| formula | space group | case | method | remark | total spin moment per cell [Bohr magnetons] | maximum spin magnetic moment on a single atom [Bohr magnetons] |
|---|---|---|---|---|---|---|
| BeZnS₂ | Pna2₁ | Cu on the Zn site, 1-in-8 replacement | LDA | doubtful: the moment doesn't fit the electron count, so bands are partly filled on this k-mesh | 0.670 | 0.219 |